With OFR2, we obtain for Bi2Te3-type In2Te3 (+2.25% uniaxial strain along [11-20], other dimensions held) a density of electronic states g(E) within roughly 0.2 eV on either side of the Fermi level of 0.264 states/eV per atom.
Calculations on KBe2BO3H2 [R32] (on the lattice of KBe2BO3F2) with HSE06@PBE yield a calculated direct gap E_g,dir of 6.337 eV.
Calculations on InScS2 [P63/mmc] (+1% biaxial strain in the (10-10) plane) with hybrid DFT (HSE06) yield a lattice constant c of 15.09 Å, a crystal density of 4.055 g cm⁻³, an avg. NN distance r_NN of 2.731 Å, a shortest In–X distance (X in the first shell) of 3.166 Å, a largest In–ligand distance in the first coordination shell of 3.193 Å and an out-of-plane strain normal to (10-10) of -0.568 %.
Calculations on Ag4Au2PtNi [Pm] (+1.5% biaxial strain in the (001) plane) with DFT (r2SCAN) yield a length of lattice vector a of 4.936 Å, a unit-cell edge length b of 2.901 Å, a lattice constant c of 9.362 Å, a crystal density of 13.62 g cm⁻³, an avg. NN distance r_NN of 2.778 Å and a shortest Au–X distance (X in the first shell) of 2.722 Å.